* Hf₀.₅Zr₀.₅O₂ in the polar orthorhombic Pca2_1 structure with Gd replacing 6.25% and Ce replacing 3.12% of the cations, charge-balanced by vacancies on 1.56% of the O sites, zero stress, one Zr₁₅Hf₁₄Gd₂CeO₆₃ SQS supercell, best unconstrained minimum-energy path found for switching 32 f.u.: DFT-r2SCAN (remark: not checked against measurements) polarization reversal barrier 34.3 meV per formula unit
* otherwise clean Si(001)-(2×1) surface, band of the bend of SiH bonded to three Si (2 modes per cell) at the reacting site before the step H* + Cl* → HCl(g) (at neighbouring atoms of two dimers in one row (Si-H and Ge-Cl)), simulation cell of 2.4 nm²: r2SCAN+rVV10 intensity-weighted centroid of the harmonic frequencies 599 cm⁻¹, harmonic wavenumber after deuteration (H → D) 444 cm⁻¹
* α-cristobalite SiO₂(101) with 4.9 Q3 silanols (single Si-OH) per nm², reaction O-AlMe(OiPr)* + H → O-Al(OiPr)* + CH4 (ligand's removal by a hydrogen atom; following O-H* + AlMe2(OiPr) → O-AlMe(OiPr)* + CH4; the grafted Al is bonded to one O and one OH of the surface), surface supercell of 1.63 nm²: RPBE//r2SCAN+rVV10 (remark: not checked against measurements) adsorption energy before reaction, E(adsorbed) − E(separated) 0.10 eV, reaction energy ΔE, separated reactants → separated products -1.13 eV, E(adsorbed products) − E(separated reactants), before desorption -1.04 eV, ΔE_des of the gaseous product -0.09 eV
* AlN(0001), with three F for every four top Al atoms, top Al atom (originally bonded to 3 N and 3 F) carrying 3 Cl (the surface has 3 F fewer), 1.33 nm² cell: r2SCAN+rVV10 (remark: the polar slab has an unscreened field) QTAIM charge of the Al atom 2.50 e, total Bader charge of the ligands -2.50 e, Al atom outward displacement -0.08 Å, shortest Al–surface bond length 1.90 Å, remaining back-bond count of the Al atom to the surface 3
* β-Ga₂O₃ (C2/m), Bi_Ga defect, charge-state-specific ground-state geometry: DFT-HSE06 (remark: the supercell may bias an open shell's anisotropy; not checked against measurements) lowest principal value of the elastic dipole tensor for q = +1, EF = E_VBM (positive = expansive) 13.6 eV, elastic dipole tensor, middle principal component, q = +1, EF at VBM, positive if the defect expands the lattice 15.4 eV, largest principal elastic dipole component, q = +1, Fermi level referenced to and set at the VBM (positive sign for lattice dilation) 18.0 eV
* amorphous Al₂O₃ with one added Be atom, midgap Fermi level: DFT-r2SCAN (remark: not checked against measurements; a learned potential made the glass) preferred charge state 2 e
* Ta₂N (P-31m), nickel diffusion via vacancies, occupying the Ta lattice site, associated with a missing Ta atom: optB86b-vdW on r2SCAN geometries (remark: the same calculation in r2SCAN missed its lab check) activation energy of diffusion at a fixed vacancy concentration 2.82 eV
* non-crystalline In–Ga–Zn oxide with [In]:[Ga]:[Zn] = 1:1:2, In atom (bonded to 6 O; to 5 O without the defect; 3.14 Å from the defect) at interstitial H (charge -1; as a hydroxyl; nearest metals Ga at 2.3 Å, Zn at 2.4 Å, Zn at 2.5 Å, Ga at 2.6 Å and In at 2.8 Å): HSE06 on r2SCAN geometries (remark: such values missed their lab check, which had only other elements; a learned potential made the glass; metals trap two of the electrons, and in HSE06 such forms are almost never as stable as charge +1; includes a lasting rearrangement of the glass; the sign means little, as η is near 1) ¹¹⁵In NQCC (C_Q) -160 MHz
* gaseous Zr(NH2)(NMe2)2⁻, singlet, anion of: amidobis(dimethylamido)zirconium: B2GP-PLYP-D3(BJ)//ωB97X-D3(BJ) singlet–triplet electronic energy gap (ET − ES) 0.70 eV
* Si₀.₅Ge₀.₅(100)-(2×1) slab with one Cl adsorbed on each atom of the surface dimers, reaction SiH3Me → SiH2Me* + H* (SiH3Me = methylsilane), 1.22 nm² periodic slab, gas held at 10 Pa: transition-state theory on ωB97M-V//r2SCAN+rVV10 (remark: r2SCAN+rVV10 missed its lab check on sticking probabilities; one random arrangement of the alloy; with estimated vibrations) lg(k/s⁻¹) for the reaction starting from the adsorbed state, 250 °C -8.2
* anatase TiO2 (I41/amd), interstitial Cl, in the lowest form on its migration path: DFT-PBEsol (remark: a rival form or path lies close; not checked against measurements) lowest principal value of the elastic dipole tensor for q = -1, EF = E_VBM (positive = expansive) 8.6 eV, elastic dipole tensor, middle principal component, q = -1, EF at VBM, positive if the defect expands the lattice 18.1 eV, largest principal elastic dipole component, q = -1, Fermi level referenced to and set at the VBM (positive sign for lattice dilation) 20.7 eV
* Pt₂Al₃ (P-3m1), V_Al defect, Wyckoff site with 1 equivalent positions per conventional cell, oriented site-symmetry symbol -3m.: DFT-r2SCAN point-defect relaxation volume from a 135-site supercell calculation -5.5 Å^3